Simulation summary

formula	space group	system	theory	remark	result	experiment
Ni2Al	Cmc21, #36	at 5 GPa	optB86b-vdW	-	density of states within about 0.2 eV of the Fermi energy 0.721 states/eV per atom	-
bcc vanadium	-	-	LDA	-	density of states within about 0.2 eV of the Fermi energy 1.800 states/eV per atom; Fermi velocity averaged over the Fermi surface 3.958 10⁵ m/s; intraband plasma frequency ω_p (isotropic average) 8.292 eV; ρ_0λ averaged over transport directions 3.414 10⁻¹⁶ Ω m²	plasma energy 5.29 eV (from infrared Drude fit, optical)
AuPdSn	P4/nmm, #129	constrained to the AuInSn lattice	r2SCAN+SOC	doubtful: a control may not isolate what it is meant to, or may not be quite as described	density of states within about 0.2 eV of the Fermi energy 0.593 states/eV per atom	-
CdIr2Ge2	I4/mmm	-	MS-PBEl	-	density of states within about 0.2 eV of the Fermi energy 0.278 states/eV per atom	-
PdPtSb2	P-3m1, #164	-	HISS	-	density of states within about 0.2 eV of the Fermi energy 0.379 states/eV per atom	-
Co3Al2Ge2	Immm, #71	ε_biax = +1% in the (100) plane, all other strains zero	PBEsol	-	density of states within about 0.2 eV of the Fermi energy 0.474 states/eV per atom; E(ε) − E(0) 2.802 meV atom⁻¹; average in-plane stress (tensile positive) 3.518 GPa	-
Ti2CuB2	Cmmm, #65	-	HSE12s	-	density of states within about 0.2 eV of the Fermi energy 0.294 states/eV per atom	-
CaCuF6	R-3	-0.8% biaxial strain in the (0001) plane	r2SCAN+D3(BJ)-ATM	doubtful: the average over energy may be far from the value at the Fermi level itself, and can even change the other way	density of states within about 0.2 eV of the Fermi energy 0.629 states/eV per atom	-
FePb2	P42/mnm, #136	-	PBEsol	not the ground state	density of states within about 0.2 eV of the Fermi energy 0.996 states/eV per atom; DOS spin polarization near E_F -48.46 %; G_Hill 34.48 GPa; Hill-averaged Young's modulus 77.13 GPa; c11 67.76 GPa; c12 37.76 GPa	-
YCuInAl4	P4/mmm, #123	-	r2SCAN+SOC	-	density of states within about 0.2 eV of the Fermi energy 0.338 states/eV per atom	-
Ti3Co2Ni3	P-62m	-	SG4	-	density of states within about 0.2 eV of the Fermi energy 0.868 states/eV per atom	-
TiNi2	Cmcm	+2% uniaxial strain along [010]	PBEsol	doubtful: the average over energy may be far from the value at the Fermi level itself, and can even change the other way	density of states within about 0.2 eV of the Fermi energy 0.890 states/eV per atom	-